Computed values

We ran N12 on Pt2TiZrSi2 (space group P-4m2) and found that its single-crystal elastic constant C13 is 139.7 GPa, its single-crystal elastic constant C33 is 244.1 GPa, its single-crystal elastic constant C44 is 84.14 GPa, its Poisson's ratio (Hill) is 0.323, its vL (polycrystal) is 5.367 km s⁻¹ and its transverse wave speed cT in a polycrystalline solid is 2.748 km s⁻¹.

When NiCoY2 (space group P4/mmm) is calculated with HSE06, the single-crystal elastic constant C13 is 27.83 GPa, the single-crystal elastic constant C33 is 127.7 GPa, the single-crystal elastic constant C44 is 42.47 GPa, the maximum spin magnetic moment on a single atom is 1.602 Bohr magnetons, the Poisson's ratio (Hill) is 0.220 and the vL (polycrystal) is 4.552 km s⁻¹.

When Nb2Ge (space group I4/mmm) is calculated with r2SCAN, the single-crystal elastic constant C13 is 110.0 GPa, the single-crystal elastic constant C33 is 368.6 GPa, the single-crystal elastic constant C44 is 77.65 GPa, the Poisson's ratio (Hill) is 0.287, the vL (polycrystal) is 5.979 km s⁻¹ and the transverse wave speed cT in a polycrystalline solid is 3.268 km s⁻¹.

When AgLuS2 (space group I4_1md) is calculated with r2SCAN, the single-crystal elastic constant C13 is 46.87 GPa, the single-crystal elastic constant C33 is 83.22 GPa, the single-crystal elastic constant C44 is 21.39 GPa, the Poisson's ratio (Hill) is 0.327, the vL (polycrystal) is 4.054 km s⁻¹ and the transverse wave speed cT in a polycrystalline solid is 2.055 km s⁻¹.

We ran PBEsol on AuTa (space group P4/mmm) and found that its single-crystal elastic constant C13 is 185.8 GPa, its single-crystal elastic constant C33 is 306.7 GPa, its single-crystal elastic constant C44 is 129.9 GPa, its Poisson's ratio (Hill) is 0.334, its vL (polycrystal) is 4.203 km s⁻¹ and its transverse wave speed cT in a polycrystalline solid is 2.097 km s⁻¹.

We ran r2SCAN on Au2Se (space group P-3m1) and found that its single-crystal elastic constant C13 is 105.3 GPa, its single-crystal elastic constant C33 is 131.3 GPa, its single-crystal elastic constant C44 is 47.00 GPa, its Poisson's ratio (Hill) is 0.398, its vL (polycrystal) is 3.262 km s⁻¹ and its transverse wave speed cT in a polycrystalline solid is 1.342 km s⁻¹.

When Al2GaZr (space group P4/mmm) is calculated with r2SCAN, the single-crystal elastic constant C13 is 68.29 GPa, the single-crystal elastic constant C33 is 162.8 GPa, the single-crystal elastic constant C44 is 64.14 GPa, the Poisson's ratio (Hill) is 0.265, the vL (polycrystal) is 5.965 km s⁻¹ and the transverse wave speed cT in a polycrystalline solid is 3.374 km s⁻¹.

When Al4ZnAs4Se (space group R3m) is calculated with r2SCAN, the single-crystal elastic constant C13 is 36.97 GPa, the single-crystal elastic constant C33 is 146.2 GPa, the single-crystal elastic constant C44 is 36.66 GPa, the Poisson's ratio (Hill) is 0.261, the vL (polycrystal) is 5.671 km s⁻¹ and the transverse wave speed cT in a polycrystalline solid is 3.226 km s⁻¹.

We ran HSE06 on Sr2AsI (space group R-3m) and found that its single-crystal elastic constant C13 is 15.59 GPa, its single-crystal elastic constant C33 is 41.93 GPa, its single-crystal elastic constant C44 is 15.23 GPa, its Poisson's ratio (Hill) is 0.243, its vL (polycrystal) is 3.429 km s⁻¹ and its transverse wave speed cT in a polycrystalline solid is 1.998 km s⁻¹.

When Hf3Co4Al (space group R-3m) is calculated with r2SCAN, the single-crystal elastic constant C13 is 99.44 GPa, the single-crystal elastic constant C33 is 293.3 GPa, the single-crystal elastic constant C44 is 89.59 GPa, the maximum spin magnetic moment on a single atom is 1.243 Bohr magnetons, the Poisson's ratio (Hill) is 0.257 and the vL (polycrystal) is 5.090 km s⁻¹.

We ran r2SCAN on PtSrTeO6 (space group P312) and found that its single-crystal elastic constant C13 is 63.82 GPa, its single-crystal elastic constant C33 is 114.0 GPa, its single-crystal elastic constant C44 is 45.14 GPa, its Poisson's ratio (Hill) is 0.308, its vL (polycrystal) is 5.123 km s⁻¹ and its transverse wave speed cT in a polycrystalline solid is 2.701 km s⁻¹.

We ran r2SCAN on SnSr2Te3 (space group P-3m1) and found that its single-crystal elastic constant C13 is 27.66 GPa, its single-crystal elastic constant C33 is 59.37 GPa, its single-crystal elastic constant C44 is 32.77 GPa, its Poisson's ratio (Hill) is 0.246, its vL (polycrystal) is 3.620 km s⁻¹ and its transverse wave speed cT in a polycrystalline solid is 2.101 km s⁻¹.

When Cu2CdI4 (space group I-42m) is calculated with PBEsol, the single-crystal elastic constant C13 is 15.88 GPa, the single-crystal elastic constant C33 is 25.92 GPa, the single-crystal elastic constant C44 is 12.36 GPa, the Poisson's ratio (Hill) is 0.297, the vL (polycrystal) is 2.483 km s⁻¹ and the transverse wave speed cT in a polycrystalline solid is 1.335 km s⁻¹.

When SrCaIn2Al2Te8 (space group P422) is calculated with PBEsol, the single-crystal elastic constant C13 is 13.93 GPa, the single-crystal elastic constant C33 is 66.72 GPa, the single-crystal elastic constant C44 is 14.58 GPa, the Poisson's ratio (Hill) is 0.257, the vL (polycrystal) is 3.026 km s⁻¹ and the transverse wave speed cT in a polycrystalline solid is 1.730 km s⁻¹.

When Ir9CrV2 (space group P4/mmm) is calculated with PBEsol, the single-crystal elastic constant C13 is 232.2 GPa, the single-crystal elastic constant C33 is 588.8 GPa, the single-crystal elastic constant C44 is 288.1 GPa, the maximum spin magnetic moment on a single atom is 1.510 Bohr magnetons, the Poisson's ratio (Hill) is 0.224 and the vL (polycrystal) is 5.902 km s⁻¹.

When ScInTe2 (space group R-3m) is calculated with r2SCAN, the single-crystal elastic constant C13 is 21.18 GPa, the single-crystal elastic constant C33 is 55.64 GPa, the single-crystal elastic constant C44 is 28.83 GPa, the Poisson's ratio (Hill) is 0.226, the vL (polycrystal) is 3.402 km s⁻¹ and the transverse wave speed cT in a polycrystalline solid is 2.023 km s⁻¹.

We ran r2SCAN on RhCr5 (space group P4/mmm) (remark: doubtful) and found that its single-crystal elastic constant C13 is 74.63 GPa, its single-crystal elastic constant C33 is 263.3 GPa, its single-crystal elastic constant C44 is 106.7 GPa, its maximum spin magnetic moment on a single atom is 2.727 Bohr magnetons, its Poisson's ratio (Hill) is 0.188 and its vL (polycrystal) is 5.875 km s⁻¹.

We ran r2SCAN on Ge3SeTe2 (space group P3m1) and found that its single-crystal elastic constant C13 is 19.25 GPa, its single-crystal elastic constant C33 is 29.85 GPa, its single-crystal elastic constant C44 is 27.21 GPa, its Poisson's ratio (Hill) is 0.212, its vL (polycrystal) is 3.327 km s⁻¹ and its transverse wave speed cT in a polycrystalline solid is 2.012 km s⁻¹.

When Mg2Be4Se3Te3 (space group P3m1) is calculated with SG4, the single-crystal elastic constant C13 is 31.68 GPa, the single-crystal elastic constant C33 is 124.4 GPa, the single-crystal elastic constant C44 is 15.93 GPa, the Poisson's ratio (Hill) is 0.310, the vL (polycrystal) is 4.525 km s⁻¹ and the transverse wave speed cT in a polycrystalline solid is 2.375 km s⁻¹.

We ran PBEsol on D022 zirconium trialuminide and found that its single-crystal elastic constant C13 is 48.10 GPa, its single-crystal elastic constant C33 is 210.1 GPa, its single-crystal elastic constant C44 is 93.58 GPa, its Poisson's ratio (Hill) is 0.182, its vL (polycrystal) is 7.366 km s⁻¹ and its transverse wave speed cT in a polycrystalline solid is 4.591 km s⁻¹.

We ran SG4 on AuAg3S2 (space group R32) and found that its single-crystal elastic constant C13 is 37.89 GPa, its single-crystal elastic constant C33 is 65.51 GPa, its single-crystal elastic constant C44 is 0.69 GPa and its Poisson's ratio (Hill) is 0.462.

We ran r2SCAN+rVV10 on Sn2SBr2 (space group R-3m) and found that its single-crystal elastic constant C13 is 15.60 GPa, its single-crystal elastic constant C33 is 29.42 GPa, its single-crystal elastic constant C44 is 10.49 GPa and its Poisson's ratio (Hill) is 0.290.

When Cs5AgAs2 (space group R-3m) is calculated with r2SCAN, the single-crystal elastic constant C13 is 5.76 GPa, the single-crystal elastic constant C33 is 36.71 GPa, the single-crystal elastic constant C44 is 3.14 GPa, the Poisson's ratio (Hill) is 0.340, the vL (polycrystal) is 2.257 km s⁻¹ and the transverse wave speed cT in a polycrystalline solid is 1.110 km s⁻¹.

When MoWC2 (space group P-6m2) is calculated with PBEsol, the single-crystal elastic constant C13 is 184.8 GPa, the single-crystal elastic constant C33 is 941.9 GPa, the single-crystal elastic constant C44 is 298.4 GPa, the Poisson's ratio (Hill) is 0.213, the vL (polycrystal) is 7.854 km s⁻¹ and the transverse wave speed cT in a polycrystalline solid is 4.744 km s⁻¹.

When Ni2RhNb (space group P4/mmm) is calculated with HSE06, the single-crystal elastic constant C13 is 171.4 GPa, the single-crystal elastic constant C33 is 362.6 GPa, the single-crystal elastic constant C44 is 143.9 GPa, the Poisson's ratio (Hill) is 0.287, the vL (polycrystal) is 6.343 km s⁻¹ and the transverse wave speed cT in a polycrystalline solid is 3.467 km s⁻¹.

When RbAlBiH (space group P3m1) is calculated with SG4, the single-crystal elastic constant C13 is 11.29 GPa, the single-crystal elastic constant C33 is 26.37 GPa, the single-crystal elastic constant C44 is 13.33 GPa, the Poisson's ratio (Hill) is 0.244, the vL (polycrystal) is 2.976 km s⁻¹ and the transverse wave speed cT in a polycrystalline solid is 1.731 km s⁻¹.

We ran HSE06 on TaAu3 (space group P-6m2) and found that its single-crystal elastic constant C13 is 116.7 GPa, its single-crystal elastic constant C33 is 244.2 GPa, its single-crystal elastic constant C44 is 35.52 GPa, its Poisson's ratio (Hill) is 0.379, its vL (polycrystal) is 3.413 km s⁻¹ and its transverse wave speed cT in a polycrystalline solid is 1.508 km s⁻¹.

We ran r2SCAN on TlAg2RbSe2 (space group P-3m1) and found that its single-crystal elastic constant C13 is 19.56 GPa, its single-crystal elastic constant C33 is 35.77 GPa, its single-crystal elastic constant C44 is 14.79 GPa, its Poisson's ratio (Hill) is 0.297, its vL (polycrystal) is 2.925 km s⁻¹ and its transverse wave speed cT in a polycrystalline solid is 1.571 km s⁻¹.

We ran rVV10 on C6H8FNSe2 (space group P41) and found that its single-crystal elastic constant C13 is 11.95 GPa, its single-crystal elastic constant C33 is 18.05 GPa, its single-crystal elastic constant C44 is 11.29 GPa and its Poisson's ratio (Hill) is 0.316.

When CoW2Ta2 (space group I4/mmm) (constrained to the Ta2W2Ru lattice) is calculated with r2SCAN, the single-crystal elastic constant C13 is 155.5 GPa, the single-crystal elastic constant C33 is 327.1 GPa, the single-crystal elastic constant C44 is 102.7 GPa, the maximum spin magnetic moment on a single atom is 1.729 Bohr magnetons, the Poisson's ratio (Hill) is 0.307 and the vL (polycrystal) is 4.702 km s⁻¹.

When PbCa2Cl6 (space group P-31m) is calculated with PBEsol+D3(BJ), the single-crystal elastic constant C13 is 16.51 GPa, the single-crystal elastic constant C33 is 26.70 GPa, the single-crystal elastic constant C44 is 9.69 GPa and the Poisson's ratio (Hill) is 0.306.

When Ba2OPo (space group P4/nmm) is calculated with PBEsol, the single-crystal elastic constant C13 is 13.10 GPa, the single-crystal elastic constant C33 is 69.92 GPa, the single-crystal elastic constant C44 is 10.03 GPa, the Poisson's ratio (Hill) is 0.303, the vL (polycrystal) is 3.024 km s⁻¹ and the transverse wave speed cT in a polycrystalline solid is 1.609 km s⁻¹.